Calculated properties

Within HISS, the monoclinic Ti<sub>4</sub>Mo (0 1 0) surface (space group P2<sub>1</sub>/m, no. 11) (8.7 Å thick film) is found to have a WF of 4.21 eV.
the tetragonal Ba<sub>4</sub>SnP (1 0 1) surface (space group P4/mmm, no. 123) (4.6 Å thick film) was studied in PBEsol, where its WF equals 1.91 eV.
Within PBEsol, the (110) surface of IrCo4Al5 (space group P4/mmm) (8.1 Å film) is found to have a WF of 5.01 eV.
the cubic HfAuCuIn (1 1 0) surface (space group F-43m, no. 216) (9.2 Å thick film) was studied in r²SCAN, where its WF equals 4.57 eV.